Simulation summary

Compound & Space group & Case & Method & Remark & dNN(Sn–O) at q = +2 [angstrom] & Sn dopant offset from the lattice site at q = +2 [angstrom] & dNN(Sn–O) at q = +1 [angstrom] & Sn dopant offset from the lattice site at q = +1 [angstrom] \\
\hline
IGZO & R3m & Zn-site Sn (Sn_Zn) & DD-RSH-CAM & this charge state isn't settled & 1.96 & 0.08 & 1.97 & 0.07 \\